Calculated properties

When the (110) surface of Pt2Ni5Ga2 (space group C2/m) (6.8 Å film) is calculated with r2SCAN meta-GGA, the calculated electronic band gap is 0.00 eV.
When the (100) facet of tetragonal Cu4Pt3 (space group I4/mmm) (5.5 Å slab) is calculated with HSE06 hybrid DFT, the calculated electronic band gap is 0.00 eV.
We ran HISS on the (10-10) facet of hexagonal Ga2Cu3Mg (space group P63/mmc) (7.2 Å slab) and found that its calculated electronic band gap is 0.00 eV.
We ran DFT-LDA on cubic Al2Rh (space group Fm-3m) and found that its calculated electronic band gap is 0.00 eV.
When tetragonal InTi3 (space group I4/mmm) is calculated with vdW-DF3-opt2, the calculated electronic band gap is 0.00 eV.
We ran HSE06 hybrid DFT on the (110) facet of cubic CuNiYMg (space group F-43m) (6.9 Å slab) and found that its calculated electronic band gap is 0.00 eV.
When orthorhombic Al2InNP2 (space group Imm2) is calculated with HSE06 hybrid DFT, the calculated electronic band gap is 1.72 eV.
When the (010) facet of orthorhombic AlPtCa (space group Pbcm) (7.5 Å slab) is calculated with GGA-PBEsol, the calculated electronic band gap is 0.00 eV.
When trigonal Sn2In6Mg (space group P-3m1) is calculated with HSE06 hybrid DFT, the calculated electronic band gap is 0.00 eV.
We ran DFT-LDA on HfS2 (space group Fd-3m) and found that its calculated electronic band gap is 0.50 eV. Measurements on HfS2 (C6) find a band gap of 1.96 eV (indirect).
When the (110) facet of cubic GaCuLaCa (space group F-43m) (7.7 Å slab) is calculated with HSE06 hybrid DFT, the calculated electronic band gap is 0.00 eV.
We ran HSE06 hybrid DFT on the (11-20) facet of trigonal W2NiCoP4 (space group P-3m1) (8.2 Å slab) and found that its calculated electronic band gap is 0.00 eV.